Relaxed structures from a DFT study of interstitial He at the 1/2⟨110⟩ edge dislocation in Rh (Fm-3m)

They can include metastable forms and reference structures, such as a clean host or a free molecule. Learned potentials proposed many of the starting structures, and made any amorphous part.

The defect in the perfect supercell (HeRh288), relaxed in PBEsol with the first 42 atoms held:
289
Lattice="21.3903 0 0 10.6951 19.6482 0 0 0 9.2623" pbc="T T T"
Rh 8.021 0 0
Rh 18.717 6.549 0
Rh 21.39 6.549 0
Rh 6.685 2.183 0.772
Rh 9.358 2.183 0.772
Rh 2.674 4.366 1.544
Rh 16.043 4.366 1.544
Rh 21.39 4.366 1.544
Rh 18.717 10.916 1.544
Rh 18.717 17.465 1.544
Rh 6.685 0 2.316
Rh 9.358 0 2.316
Rh 17.38 6.549 2.316
Rh 20.053 6.549 2.316
Rh 5.348 2.183 3.087
Rh 8.021 2.183 3.087
Rh 10.695 2.183 3.087
Rh 18.717 8.733 3.087
Rh 18.717 15.282 3.087
Rh 14.706 4.366 3.859
Rh 22.727 4.366 3.859
Rh 8.021 0 4.631
Rh 18.717 6.549 4.631
Rh 21.39 6.549 4.631
Rh 6.685 2.183 5.403
Rh 9.358 2.183 5.403
Rh 2.674 4.366 6.175
Rh 16.043 4.366 6.175
Rh 21.39 4.366 6.175
Rh 18.717 10.916 6.175
Rh 18.717 17.465 6.175
Rh 6.685 0 6.947
Rh 9.358 0 6.947
Rh 17.38 6.549 6.947
Rh 20.053 6.549 6.947
Rh 5.348 2.183 7.719
Rh 8.021 2.183 7.719
Rh 10.695 2.183 7.719
Rh 18.717 8.733 7.719
Rh 18.717 15.282 7.719
Rh 14.706 4.366 8.49
Rh 22.727 4.366 8.49
Rh 0.005 0.011 0.004
Rh 2.676 0.003 0.002
Rh 5.348 0.001 0.001
Rh 10.694 0 0.001
Rh 13.366 0.003 0.001
Rh 16.038 0.011 0.004
Rh 18.717 0.015 0.004
Rh 5.347 6.546 0.002
Rh 8.022 6.546 0.002
Rh 10.696 6.546 0.002
Rh 13.371 6.548 0
Rh 16.044 6.549 0
Rh 24.063 6.548 0
Rh 8.022 13.094 0.007
Rh 10.709 13.1 0.015
Rh 13.382 13.097 0.001
Rh 16.047 13.098 0
Rh 18.717 13.099 0
Rh 21.386 13.098 -0.001
Rh 24.052 13.097 0.001
Rh 26.724 13.1 0.014
Rh 1.341 2.189 0.774
Rh 4.012 2.184 0.773
Rh 12.03 2.184 0.773
Rh 14.702 2.189 0.774
Rh 17.378 2.188 0.772
Rh 20.055 2.188 0.771
Rh 6.683 8.726 0.774
Rh 9.361 8.726 0.774
Rh 12.035 8.729 0.773
Rh 14.708 8.731 0.772
Rh 17.381 8.732 0.772
Rh 20.053 8.732 0.772
Rh 22.726 8.731 0.772
Rh 25.399 8.729 0.773
Rh 9.371 15.284 0.783
Rh 12.041 15.284 0.776
Rh 14.711 15.283 0.772
Rh 17.381 15.282 0.773
Rh 20.052 15.282 0.772
Rh 22.723 15.283 0.773
Rh 25.393 15.284 0.776
Rh 28.061 15.286 0.784
Rh 5.348 4.365 1.545
Rh 8.022 4.364 1.545
Rh 10.695 4.365 1.545
Rh 13.368 4.367 1.544
Rh 18.717 4.369 1.543
Rh 8.021 10.909 1.543
Rh 10.701 10.909 1.544
Rh 13.374 10.913 1.542
Rh 16.047 10.914 1.543
Rh 21.388 10.915 1.543
Rh 24.061 10.913 1.543
Rh 26.734 10.91 1.544
Rh 10.702 17.473 1.549
Rh 13.373 17.467 1.546
Rh 16.044 17.466 1.544
Rh 21.389 17.466 1.545
Rh 24.06 17.467 1.546
Rh 26.731 17.473 1.549
Rh 29.412 17.472 1.546
Rh 1.34 0.003 2.317
Rh 4.013 0.001 2.317
Rh 12.03 0.001 2.317
Rh 14.703 0.004 2.317
Rh 17.379 0.004 2.317
Rh 20.055 0.005 2.317
Rh 4.009 6.545 2.316
Rh 6.684 6.545 2.317
Rh 9.359 6.545 2.318
Rh 12.034 6.546 2.316
Rh 14.707 6.548 2.315
Rh 22.726 6.548 2.315
Rh 9.367 13.098 2.311
Rh 12.044 13.095 2.312
Rh 14.711 13.098 2.315
Rh 17.381 13.099 2.316
Rh 20.053 13.099 2.316
Rh 22.723 13.098 2.315
Rh 25.39 13.096 2.312
Rh 28.067 13.099 2.31
Rh 2.675 2.183 3.088
Rh 13.368 2.183 3.088
Rh 16.041 2.185 3.088
Rh 18.717 2.188 3.085
Rh 21.391 2.186 3.088
Rh 5.346 8.727 3.086
Rh 8.022 8.728 3.086
Rh 10.697 8.727 3.087
Rh 13.373 8.728 3.087
Rh 16.045 8.731 3.087
Rh 21.389 8.731 3.087
Rh 24.061 8.728 3.087
Rh 10.703 15.283 3.085
Rh 13.375 15.283 3.088
Rh 16.045 15.282 3.088
Rh 21.388 15.282 3.088
Rh 24.058 15.283 3.088
Rh 26.73 15.283 3.085
Rh 29.411 15.284 3.09
Rh 4.011 4.364 3.86
Rh 6.684 4.364 3.861
Rh 9.358 4.364 3.861
Rh 12.032 4.364 3.86
Rh 17.38 4.367 3.858
Rh 20.054 4.367 3.859
Rh 6.681 10.91 3.857
Rh 9.363 10.91 3.857
Rh 12.043 10.908 3.854
Rh 14.712 10.913 3.857
Rh 17.382 10.915 3.859
Rh 20.052 10.915 3.859
Rh 22.722 10.913 3.857
Rh 25.391 10.909 3.854
Rh 12.036 17.467 3.861
Rh 14.708 17.466 3.86
Rh 17.38 17.465 3.86
Rh 20.053 17.465 3.86
Rh 22.725 17.466 3.861
Rh 25.397 17.468 3.861
Rh 28.074 17.475 3.858
Rh 30.748 17.475 3.857
Rh 0.002 0.005 4.631
Rh 2.675 0.001 4.632
Rh 5.349 0.001 4.632
Rh 10.694 0 4.632
Rh 13.367 0.001 4.632
Rh 16.04 0.005 4.631
Rh 18.716 0.01 4.629
Rh 5.346 6.545 4.631
Rh 8.022 6.547 4.632
Rh 10.697 6.545 4.631
Rh 13.373 6.543 4.63
Rh 16.045 6.548 4.631
Rh 24.06 6.543 4.629
Rh 8.021 13.078 4.581
Rh 10.716 13.093 4.612
Rh 13.384 13.097 4.628
Rh 16.048 13.098 4.631
Rh 18.717 13.099 4.63
Rh 21.386 13.098 4.631
Rh 24.05 13.097 4.628
Rh 26.719 13.095 4.613
Rh 1.338 2.184 5.403
Rh 4.011 2.183 5.403
Rh 12.032 2.183 5.403
Rh 14.705 2.184 5.403
Rh 17.379 2.186 5.402
Rh 20.054 2.187 5.402
Rh 6.681 8.723 5.401
Rh 9.362 8.723 5.401
Rh 12.04 8.722 5.401
Rh 14.71 8.728 5.402
Rh 17.381 8.731 5.403
Rh 20.053 8.732 5.403
Rh 22.725 8.729 5.402
Rh 25.394 8.724 5.401
Rh 9.391 15.314 5.372
Rh 12.041 15.282 5.405
Rh 14.712 15.284 5.402
Rh 17.382 15.282 5.403
Rh 20.051 15.282 5.403
Rh 22.722 15.283 5.402
Rh 25.392 15.282 5.406
Rh 28.044 15.312 5.374
Rh 5.347 4.364 6.176
Rh 8.021 4.364 6.176
Rh 10.696 4.364 6.176
Rh 13.369 4.365 6.176
Rh 18.716 4.368 6.174
Rh 8.021 10.895 6.171
Rh 10.721 10.882 6.163
Rh 13.383 10.908 6.172
Rh 16.048 10.914 6.174
Rh 21.386 10.914 6.174
Rh 24.052 10.909 6.172
Rh 26.716 10.884 6.163
Rh 10.7 17.471 6.178
Rh 13.374 17.467 6.176
Rh 16.045 17.466 6.175
Rh 21.389 17.466 6.176
Rh 24.059 17.468 6.176
Rh 26.734 17.471 6.177
Rh 29.412 17.492 6.168
He 8.036 13.969 6.797
Rh 1.34 0.004 6.947
Rh 4.012 0.001 6.948
Rh 12.03 0.001 6.948
Rh 14.702 0.004 6.947
Rh 17.376 0.013 6.947
Rh 20.057 0.013 6.947
Rh 4.009 6.546 6.947
Rh 6.684 6.545 6.947
Rh 9.359 6.545 6.947
Rh 12.035 6.546 6.947
Rh 14.707 6.548 6.946
Rh 22.726 6.548 6.947
Rh 9.521 12.996 6.943
Rh 27.914 13.004 6.945
Rh 12.075 13.095 6.943
Rh 14.72 13.096 6.946
Rh 17.386 13.099 6.947
Rh 20.048 13.099 6.946
Rh 22.714 13.097 6.947
Rh 25.36 13.097 6.944
Rh 2.676 2.185 7.72
Rh 13.367 2.185 7.719
Rh 16.041 2.187 7.719
Rh 18.716 2.19 7.718
Rh 21.392 2.187 7.719
Rh 5.343 8.721 7.719
Rh 8.022 8.723 7.72
Rh 10.7 8.721 7.72
Rh 13.373 8.729 7.719
Rh 16.045 8.731 7.718
Rh 21.389 8.731 7.718
Rh 24.061 8.729 7.719
Rh 10.713 15.289 7.724
Rh 13.38 15.283 7.719
Rh 16.047 15.282 7.719
Rh 21.386 15.282 7.719
Rh 24.052 15.283 7.719
Rh 26.717 15.291 7.725
Rh 29.407 15.448 7.806
Rh 4.011 4.366 8.491
Rh 6.684 4.365 8.492
Rh 9.358 4.365 8.492
Rh 12.032 4.366 8.492
Rh 17.38 4.368 8.49
Rh 20.054 4.368 8.49
Rh 6.684 10.897 8.498
Rh 9.359 10.895 8.499
Rh 12.041 10.91 8.492
Rh 14.711 10.913 8.49
Rh 17.382 10.915 8.49
Rh 20.052 10.915 8.49
Rh 22.723 10.913 8.491
Rh 25.394 10.91 8.492
Rh 12.039 17.471 8.493
Rh 14.707 17.465 8.492
Rh 17.381 17.466 8.491
Rh 20.053 17.466 8.491
Rh 22.726 17.466 8.492
Rh 25.394 17.472 8.494
Rh 28.057 17.501 8.502
Rh 30.767 17.5 8.501
